Computed values

| Compound | Space group | System | Functional | Result | observed |
|---|---|---|---|---|---|
| C15 HfCo2 | Fd-3m | spins alternating (001) planes | GGA-PBE | calculated density 12.25 g cm⁻³; ⟨dNN⟩ 2.561 angstrom | - |
| bcc K | - | - | GGA-PBEsol | calculated density 0.918 g cm⁻³; ⟨dNN⟩ 4.512 angstrom; cell parameter a 5.210 angstrom; average nearest-neighbor distance at the 8-coordinate K site 4.512 angstrom | density 862 kg/m³, or 0.862 g/cm³ (cubic, 298 K), a = 5.33 Å (bcc, 300 K) |
| Hf3SnSe8 | C2/m | - | LDA | calculated density 7.447 g cm⁻³; ⟨dNN⟩ 2.601 angstrom; cell parameter a 13.00 angstrom; unit-cell parameter b 7.566 angstrom; lattice parameter c 5.830 angstrom; conventional unit-cell parameter β 90.28 degrees | - |
| PbBi | P4/mmm | - | GGA-PBE | calculated density 10.77 g cm⁻³; ⟨dNN⟩ 3.530 angstrom; cell parameter a 3.530 angstrom; lattice parameter c 5.148 angstrom; average nearest-neighbor distance at the 12-coordinate Pb site 3.567 angstrom | - |
| FeNiB | Fmmm | - | GGA-PBE | calculated density 7.780 g cm⁻³; ⟨dNN⟩ 2.135 angstrom; cell parameter a 4.208 angstrom; unit-cell parameter b 7.057 angstrom; lattice parameter c 7.207 angstrom; average nearest-neighbor distance at the 15-coordinate Ni site 2.481 angstrom | - |
| monoclinic Ti3Si3S2O2 | C2 | - | GGA-PBE | calculated density 3.659 g cm⁻³; ⟨dNN⟩ 2.037 angstrom; cell parameter a 9.503 angstrom; unit-cell parameter b 6.395 angstrom; lattice parameter c 5.397 angstrom; conventional unit-cell parameter β 116.3 degrees | - |
| hexagonal PbCdS2 | P-6m2 | - | rVV10 | calculated density 4.997 g cm⁻³; ⟨dNN⟩ 2.622 angstrom; cell parameter a 4.219 angstrom; lattice parameter c 16.55 angstrom; average nearest-neighbor distance at the 3-coordinate Cd site 2.479 angstrom | - |
| hexagonal Nb5As6 | P6_3/mcm | - | r²SCAN | calculated density 7.314 g cm⁻³; ⟨dNN⟩ 2.598 angstrom; cell parameter a 6.270 angstrom; lattice parameter c 12.19 angstrom; average nearest-neighbor distance at the 6-coordinate As site 2.711 angstrom | - |
| trigonal InAl2As3 | P3m1 | - | GGA-PBEsol | calculated density 4.429 g cm⁻³; ⟨dNN⟩ 2.482 angstrom; cell parameter a 4.111 angstrom; lattice parameter c 10.08 angstrom; average nearest-neighbor distance at the 4-coordinate In site 2.590 angstrom | - |
| monoclinic ScB7N8 | Cm | - | r2SCAN+D3(BJ) | calculated density 2.582 g cm⁻³; ⟨dNN⟩ 1.472 angstrom; cell parameter a 14.74 angstrom; unit-cell parameter b 2.560 angstrom; lattice parameter c 8.681 angstrom; conventional unit-cell parameter β 114.0 degrees | - |
| trigonal PbHgTe2 | P3m1 | - | GGA-PBEsol | calculated density 6.916 g cm⁻³; ⟨dNN⟩ 2.887 angstrom; cell parameter a 4.585 angstrom; lattice parameter c 8.745 angstrom; average nearest-neighbor distance at the 4-coordinate Pb site 3.145 angstrom | - |
| monoclinic Na6GeWO8 | P2 | - | GGA-PBEsol | calculated density 4.607 g cm⁻³; ⟨dNN⟩ 2.009 angstrom; cell parameter a 5.309 angstrom; unit-cell parameter b 6.573 angstrom; lattice parameter c 5.687 angstrom; conventional unit-cell parameter β 108.4 degrees | - |
| monoclinic GaIn2BN4 | Cm | - | GGA-PBE | calculated density 6.149 g cm⁻³; ⟨dNN⟩ 1.811 angstrom; cell parameter a 11.93 angstrom; unit-cell parameter b 3.313 angstrom; lattice parameter c 5.571 angstrom; conventional unit-cell parameter β 116.1 degrees | - |
| cubic perovskite SrNbO3 | Pm-3m | -1% uniaxial strain along [001] | GGA-PBEsol | calculated density 5.884 g cm⁻³; ⟨dNN⟩ 2.167 angstrom; shortest Sr–X distance (X in the first shell) 2.830 angstrom; maximum first-shell Sr–neighbour separation r_max 2.847 angstrom; ⟨ε⊥⟩ 0.212 % | - |
| monoclinic Pb3Hf2TiO9 | Pm | - | r²SCAN | calculated density 9.453 g cm⁻³; ⟨dNN⟩ 2.058 angstrom; cell parameter a 4.166 angstrom; unit-cell parameter b 4.061 angstrom; conventional unit-cell parameter β 90.85 degrees; average nearest-neighbor distance at the 6-coordinate Hf site 2.075 angstrom | - |
| tetragonal SnAs2S2Te2 | I-4m2 | - | GGA-PBE | calculated density 5.424 g cm⁻³; ⟨dNN⟩ 2.728 angstrom; cell parameter a 5.825 angstrom; lattice parameter c 10.61 angstrom; average nearest-neighbor distance at the 6-coordinate As site 2.854 angstrom | - |
| InGaSbAs | R3m | - | GGA-PBE | calculated density 5.279 g cm⁻³; ⟨dNN⟩ 2.665 angstrom; cell parameter a 4.389 angstrom; lattice parameter c 43.14 angstrom; average nearest-neighbor distance at the 4-coordinate Sb site 2.724 angstrom | - |
| cubic CsRbO | F-43m | -1.5% biaxial strain in the (001) plane | GGA-PBEsol | calculated density 4.879 g cm⁻³; ⟨dNN⟩ 2.959 angstrom; shortest O–X distance (X in the first shell) 2.959 angstrom; maximum first-shell O–neighbour separation r_max 2.959 angstrom; relative change in the (001) interplanar spacing 0.370 % | - |
| tetragonal Ni2NBr | P-4m2 | - | GGA-PBEsol | calculated density 6.036 g cm⁻³; ⟨dNN⟩ 1.993 angstrom; cell parameter a 3.220 angstrom; lattice parameter c 5.606 angstrom; average nearest-neighbor distance at the 4-coordinate Br site 2.559 angstrom | - |
| alpha-GaF3 | - | - | GGA-PBE | calculated density 4.214 g cm⁻³; ⟨dNN⟩ 1.924 angstrom; cell parameter a 5.102 angstrom; lattice parameter c 13.29 angstrom; average nearest-neighbor distance at the 6-coordinate Ga site 1.924 angstrom | density 4.47 g/cm³ (298 K), a = 5, c = 12.97 Å (VF3 type) |
| monoclinic ZnSnO2 | P2_1/m | - | rev-vdW-DF2 | calculated density 5.824 g cm⁻³; ⟨dNN⟩ 2.046 angstrom; cell parameter a 4.857 angstrom; unit-cell parameter b 3.488 angstrom; lattice parameter c 7.410 angstrom; conventional unit-cell parameter β 101.0 degrees | - |
| SbInSe2Te | R3m | - | PBE+D3(BJ) | calculated density 6.304 g cm⁻³; ⟨dNN⟩ 2.853 angstrom; cell parameter a 4.121 angstrom; lattice parameter c 28.05 angstrom; average nearest-neighbor distance at the 6-coordinate In site 2.897 angstrom | - |
| V2C | Fd-3m | - | GGA-PBEsol | calculated density 5.865 g cm⁻³; ⟨dNN⟩ 1.997 angstrom; cell parameter a 8.020 angstrom; average nearest-neighbor distance at the 3-coordinate V site 1.997 angstrom | V2C (phase not stated): density 5.665 g/cm³ (X-ray) |
| monoclinic ZrSiN2O | Cc | - | r²SCAN | calculated density 3.526 g cm⁻³; ⟨dNN⟩ 1.727 angstrom; cell parameter a 10.10 angstrom; unit-cell parameter b 5.701 angstrom; lattice parameter c 5.346 angstrom; conventional unit-cell parameter β 91.12 degrees | - |